Calculated properties

r²SCAN+rVV10 predicts that wurtzite Al₀.₇₅Y₀.₂₅N(0001) sandwiched between short-circuited Hf(0001) electrodes (8 cation planes across the film, ordered cation sublattice with zigzag chains of the minority species, film's in-plane lattice imposed on hcp Hf, no domain walls) (remark: not checked against measurements; the electrode is strained by up to 5.0%; an interface reacted) has an out-of-plane polarization in the film's middle as a share of the bulk's of 102 %.

DFT (r2SCAN) predicts that Al_i at the 30° Si-core Shockley partial in the basal plane of hexagonal carborundum in #186 (4H polytype, Burgers vector 1/3⟨1-100⟩, line along ⟨11-20⟩, glide plane (0001), core structure: glide set, with its core atoms paired along the line, one defect per 12.3 Å of line) (remark: not checked against measurements) has a transition level above the bulk valence band (+3/+1, at the core) of 1.40 eV, a transition level above the bulk valence band (+1/0, at the core) of 1.65 eV, a transition level above the bulk valence band (0/-1, at the core) of 2.22 eV and a transition level above the bulk valence band (+3/+1, in the bulk) of 1.76 eV.

DFT (PBEsol) predicts that a Clᵢ center in ZB gallium(III) arsenide (charge state +1) (remark: from a small supercell, whose images affect the defect strongly; rough, as an atom is too loosely held to be harmonic) has a stretching force constant between Cl and As (the nearest As) of 7.9 eV/Å², a stretching force constant between Cl and Ga (the nearest Ga) of 6.1 eV/Å², a stretching force constant between Cl and As (the 2nd nearest As) of 2.5 eV/Å² and a stretching force constant between Cl and Ga (the 2nd to 3rd nearest Ga) of 1.1 eV/Å².

DFT (r2SCAN) gives an O atom (bonded to 2 In and 1 Ga; 3.58 Å from the defect) at an O vacancy with one H 4.1 Å away (charge -1; as H on metal; the missing O was bonded to 2 Ga and 1 Zn; the metals nearest to the vacant site are In at 2.0 Å, In at 2.1 Å, In at 2.4 Å, Ga at 2.8 Å and Ga at 3.5 Å) in InGaZnO₄ in the amorphous state (remark: such values missed their lab check; a learned potential made the glass; it may ionize in a larger cell; metals trap two of the electrons, and in HSE06 such forms are almost never as stable as charge +1) a quadrupole coupling C_Q of ¹⁷O of 4.32 MHz and a field-gradient asymmetry η of 0.33.

RPBE//rev-vdW-DF2 predicts that CH₃CH₂C(ads) → CH₃CHC(ads) + H(ads) on C54-TiSi₂(131) (Si/Ti termination, a < b < c) (remark: not checked against measurements) has a reaction energy (each species adsorbed separately) of 0.15 eV.

r²SCAN+rVV10 gives the band of the bend of CH bonded to two C and Hf (the 6th highest in wavenumber of 7 such; one mode per cell) at the reacting site after the step O-H* + Hf(MeCp)2Me(OMe) → O-Hf(MeCp)Me(OMe)* + MeCpH on α-cristobalite SiO2(101) with 4.9 single silanols per nm² (1.6 nm² cell) (remark: such values missed their lab check in r2SCAN+rVV10; the product may have lower forms) a harmonic wavenumber of 868 cm-1 and a harmonic wavenumber with D in place of H of 694 cm-1.

ωB97X-D3(BJ) predicts that the transition state of the gas-phase protolysis WOCl3I + HI → WOCl2I2 + HCl (singlet path) has a W-Cl distance (breaking bond) of 2.55 Å, a W-Cl Mayer bond order (breaking bond) of 0.68, a H-I distance (breaking bond) of 1.71 Å, a H-I Mayer bond order (breaking bond) of 0.73, a W-I distance (forming bond) of 2.93 Å and a W-I Mayer bond order (forming bond) of 0.50.

r²SCAN+rVV10 gives pyrrole adsorbed on bare monoclinic ZrO2(-111) (non-dissociative adsorption, θ = 0.75 nm⁻²) an adsorption energy (negative if bound) of -1.28 eV.

optB88-vdW//rev-vdW-DF2 gives the reaction 1/3 [CuI]3(g) + 1/2 H2(g) → Cu(s) + HI(g) (remark: this method missed its lab check, putting depositions too far uphill) an electronic reaction energy of 0.17 eV, a reaction free energy with each gas at 1 bar (200 °C) of 0.08 eV, a reaction free energy with each gas at 1 bar (300 °C) of 0.07 eV and a reaction free energy with each gas at 1 bar (400 °C) of 0.06 eV.

rev-vdW-DF2 predicts that the reaction CH3OH* → CH3* + OH* on Rh(211) precovered with 1.7 (MeCp) per nm² (1.78 nm² cell) (remark: not checked against measurements; the layer has a lower arrangement that the search missed) has a reaction energy (each species adsorbed separately) of -0.98 eV.

DD-r²SCAN gives a Na_Al center in wurtzite aluminium nitride in #186 (total spin moment of 2 μB in the 0 charge state and 1 μB in the -1 charge state, with a metastable structure in the -1 charge state) a transition level above valence band (0/-1) of 1.92 eV and a transition level below conduction band (0/-1) of 4.73 eV.

rev-vdW-DF2//r²SCAN+rVV10 gives the reaction Sb(CH3)3(g) → Sb(CH3)2* + CH3* (dissociative adsorption; Sb(CH3)2 goes to the Ge adatom and CH3 to the Ge rest atom) at an adatom and the nearest rest atom (bare Ge and bare Ge) on adatom-reconstructed clean Ge(111)-2×2 (1.66 nm² surface cell) (remark: r2SCAN+rVV10 missed its lab check on barriers; a higher saddle may lie on the way; a spin crossing wasn't calculated; its electronic state is in doubt) an activation barrier (from the adsorbed state) of 1.26 eV, a transition-state energy (relative to the separated reactants) of 0.67 eV, a reverse barrier of 1.96 eV and an overall barrier (largest rise from any state to a later one) of 1.26 eV.

rev-vdW-DF2//r²SCAN+rVV10 gives the removal of one surface atom as HfBr4(g) on surface obtained by adsorbing 5.0 HBr per nm² on bare a-HfO₂ (1.20 nm² surface cell) (remark: not checked against measurements; a rebuilt layer, which a real surface needn't reach; an upper bound; one patch of a glass that a learned potential made) a removal energy (at the easiest site found, with any ligands taken from the surface) of 4.01 eV.

harmonic transition-state theory on r²SCAN+rVV10//rev-vdW-DF2 predicts that the reaction AlI3* → AlI2* + I* on Al-terminated θ-CuAl2(001) precovered with 2.2 dmap per nm² (1.83 nm² cell, dmap: 1-dimethylamino-2-propoxide) (remark: the same calculation in rev-vdW-DF2 missed its lab check on clean surfaces' barriers; the surface itself rearranges; may be too fast, as any rise to the separated fragments isn't counted) has a log10 of the forward rate constant in s⁻¹ (200 °C) of 10.4, a log10 of the forward rate constant in s⁻¹ (300 °C) of 10.8 and a log10 of the forward rate constant in s⁻¹ (400 °C) of 11.1.

harmonic transition-state theory on rev-vdW-DF2 gives Si(CH₃)₃(N(C(CH₃)(NCH₃))(CH₃))* → Si(CH₃)₂(N(C(CH₃)(NCH₃))(CH₃))* + CH₃* on Ni(111) (remark: this method missed its lab check on barriers) a log10 of the forward rate constant in s⁻¹ (200 °C) of 4.1, a log10 of the forward rate constant in s⁻¹ (300 °C) of 5.6, a log10 of the forward rate constant in s⁻¹ (400 °C) of 6.6, a log10 of the backward rate constant in s⁻¹ (300 °C, per site at unit coverages) of -2.5 and a log10 of the reaction probability per collision from the gas (300 °C) of -3.2.

DFT (r2SCAN) predicts that Si migration by the interstitial mechanism in ZrC in Fm-3m has a Bader charge of Si (in the lowest state) of 2.38 e, a magnetic moment of Si (in the lowest state) of 0 μB, a relaxation volume (in the lowest state) of 16.7 Å³, a shortest Si-C distance (in the lowest state) of 1.91 Å and a shortest Si-Zr distance (in the lowest state) of 2.40 Å.

DFT (PBEsol) gives interfacial Zn at coincident Ru(0001)/w-AlN(0001̄) (N-terminated) (interfacial solute density of one atom per 0.76 nm², 4:3 surface cells in coincidence at 30°, AlN side strained by 0.5% and 0.5%) (remark: the same calculation in r2SCAN missed its lab check; an idealized interface, with no sites tried inside the AlN) a Rice-Wang change in the work of separation per solute atom (negative if embrittling) (solute on the Ru fracture surface) of -0.57 eV.

ωB97M-V/C-PCM//B3LYP-D4 predicts that the aqueous cleavage of the Si-Ge bond of SiH2(GeH3)-GeH3 (a cluster model of SiGe) by water (no further explicit waters, etchant at 1 mol/L, direct path with no adduct) (remark: this method missed its lab check; the change with temperature is unreliable; ωB97M-V's barriers for Ge and SiGe are far above those from measured etch rates) has a log10 of the Eyring rate per bond in s⁻¹ (80 °C, in pure water) of -12.0 and a log10 of the Eyring rate per bond in s⁻¹ (160 °C, in pure water) of -8.1.

DFT (r2SCAN) gives the Mg_Al–Si_Al complex in sapphire (aluminium oxide) (lowest-energy configuration for each charge state) (remark: the pair may not be bound; not checked against measurements) a relaxation volume (charge -2, Fermi level at the valence band top) of 13.9 Å³, a relaxation volume (charge -2, Fermi level at the conduction band bottom) of -2.1 Å³, a slope of the formation energy with tensile biaxial strain in the (001) plane (charge -2, Fermi level at the valence band top) of -574 meV/%, a slope of the formation energy with tensile strain under uniaxial stress along [100] (charge -2, Fermi level at the valence band top, minimum over orientations) of -219 meV/% and a slope of the formation energy with tensile strain under uniaxial stress along [100] (charge -2, Fermi level at the valence band top, maximum over orientations) of -192 meV/%.

transition-state theory with Eckart tunneling on ωB97M-V//ωB97X-D3(BJ) gives vapor-phase SiHCl insertion into a bond of SiBr₄ producing SiHBrClSiBr₃ (remark: this method missed its lab check on rates; may be far slower at low pressure) a log10 of the reaction probability per collision (100 °C, high-pressure limit) of -6.4, a log10 of the reaction probability per collision (200 °C, high-pressure limit) of -6.1, a log10 of the reaction probability per collision (300 °C, high-pressure limit) of -5.9 and a log10 of the reaction probability per collision (400 °C, high-pressure limit) of -5.7.

DFT (r2SCAN) gives cubic titanium mononitride in #225 ([111] tensile test at a constant confining pressure of 8 GPa, other stresses relaxed, stress and strain measured from the hydrostatically compressed state) (remark: past the first instability in r2SCAN) a transverse strain (perpendicular to the load and to [1-10], at 17.5% tensile strain) of -3.3 %.

hybrid DFT (HSE06) predicts that an Os_Ge center in rutile germanium oxide (lowest-energy configuration for each charge state) (remark: the spin is unsure; not checked against measurements) has a transition level above valence band (+1/0) of 1.69 eV, a pressure coefficient of the transition level's height above the valence band (+1/0) of -1 meV/GPa and a pressure coefficient of the transition level's depth below the conduction band (+1/0) of 54 meV/GPa.

harmonic transition-state theory on r²SCAN+rVV10//rev-vdW-DF2 gives the reaction Ni(CH2CHCH2)(Cp)* → Ni(cyclo[CCHCHCHCH])(CH2CHCH2)* + H* on Al/Ni-terminated NiAl(110) precovered with 12.8 Al per nm² (surface cell area 0.94 nm²) (remark: the same calculation in rev-vdW-DF2 missed its lab check on clean surfaces' barriers; the surface itself rearranges; a lower path, on which other bonds change too, may exist) a log10 of the forward rate constant in s⁻¹ (200 °C) of -10.0, a log10 of the forward rate constant in s⁻¹ (300 °C) of -6.0 and a log10 of the forward rate constant in s⁻¹ (400 °C) of -3.2.

ωB97M-V/SMD//B3LYP-D4 predicts that the third transition state for cleavage of the Ge–O bond in the GeO₂ cluster model Ge(OH)F₂-OGe(OH)₃ by HF₂⁻ in aqueous solution (3 further explicit waters, etchant at 1 mol/L, associative path; at this point: Ge-O breaks) has a Ge-O Wiberg bond order (bond to the leaving group) of 0.67, an intrinsic atomic orbital charge on the central Ge of 1.84 e and an intrinsic atomic orbital charge on the leaving O of -0.92 e.

HSE06 on r²SCAN geometries predicts that an O atom (bonded to 3 Ga; 3.45 Å from the defect) at an O vacancy (charge 0; the missing O was bonded to 1 In and 2 Ga; nearest metals Ga at 1.5 Å, Ga at 1.7 Å, In at 2.3 Å, In at 3.5 Å and In at 3.6 Å) in amorphous indium-gallium oxide (1:1 In:Ga) (remark: such values missed their lab check; a learned potential made the glass) has a quadrupole coupling C_Q of ¹⁷O of 3.28 MHz.

PW6B95-D3(BJ)//ωB97X-D3(BJ) gives the gas-phase protolysis Sn(CH3)(OH)3 + H2O → Sn(OH)4 + CH4 a reaction enthalpy at 298 K of -28.2 kJ/mol.

DFT (r2SCAN) gives in-plane O diffusion at the Ir(111)/TiN(111) coincidence interface (N-terminated TiN) (near-coincidence 16:13 cell, rotated through 13.9°, TiN layer under 0.8% and 0.8% in-plane strain) (remark: this method missed its lab check; an idealized interface) an energy of the substitutional O above the most stable state of O there of 0.82 eV.

PBEsol on HSE06 geometries predicts that interstitial O (charge 0; 2.3 Å into the amorphous Al2O3 from the interface; nearest its centre are O at 0.0 Å, O at 1.5 Å and Al at 1.9 Å) in a stack of amorphous Al2O3 on amorphous InGaZnO4 (remark: atoms' shifts narrowly missed their lab check; one small model of the interface; includes a wider rearrangement of the stack; atoms move off their sites) has an initial-state O 1s binding-energy shift caused by the defect (one atom 3.3 Å from the defect's centre) of 0.25 eV, an initial-state O 1s binding-energy shift caused by the defect (mean over 2 atoms 3.4 Å from the defect's centre) of 0.17 eV and an initial-state Al 2p binding-energy shift caused by the defect (one atom 3.4 Å from the defect's centre) of 0.46 eV.

PBEsol ΔSCF on r²SCAN+rVV10 geometries gives a surface In atom (bonded to 3 P, and to O of the adsorbate; 0.2 Å below the adsorbate-free surface's top heavy atom) beside the adsorbed product of the step MeOH → OMe* + H* (MeOH dissociates at a bond to H) on InP(110) (clean surface) (0.68 nm⁻² coverage) (remark: its lab check passed, but had no case like this; its calibration, in a metal, may not carry over; the product may have lower forms) a core-level In 3d5/2 binding energy (from the vacuum level of the adsorbate-free surface, calibrated to one measured line) of 448.83 eV.

ωB97M-V//r²SCAN+rVV10 gives the ligand transfer F* + AlCl(CH3)2 → CH3* + AlFCl(CH3), which hands CH3 to a top Hf atom (originally bonded to 6 F; already with 2 CH3 in place of as many F) on (100) facet of HfF₄ (1.52 nm² surface cell) (remark: not checked against measurements; other bonds change too) a reaction energy (from the separated reactants to the adsorbed products, before desorption) of -0.70 eV.

harmonic transition-state theory on optB88-vdW//rev-vdW-DF2 predicts that the dissociation of adsorbed SiI₂N(CH₃)₂ into adsorbed N(CH₃)₂ and SiI₂ on Si-terminated ZrSi₂(021) (lattice parameters c < a < b) (remark: the same calculation in rev-vdW-DF2 missed its lab check on barriers; the barrier may be too low, as DFT didn't follow the whole path) has a log10 of the forward rate constant in s⁻¹ (200 °C) of 9.2, a log10 of the forward rate constant in s⁻¹ (300 °C) of 9.9, a log10 of the forward rate constant in s⁻¹ (400 °C) of 10.4 and a log10 of the backward rate constant in s⁻¹ (300 °C, per site at unit coverages) of 4.9.

PBEsol ΔSCF on r²SCAN+rVV10 geometries gives an N atom (in C10H31N5Ta; bonded to H, 2 C and Ta) of reacted Ta(NMe2)5 (turned into C10H31N5Ta (with H from the slab, on O)) on hydroxylated (001) face of anatase-phase TiO₂ bearing 4.7 terminal OH groups per square nanometer (0.78 nm⁻² coverage) (remark: its lab check passed, but had no case like this; the real surface's full reconstruction is left out; other products may be lower) a core-level N 1s binding energy (from the vacuum level of the adsorbate-free surface, calibrated to one measured line) of 404.98 eV.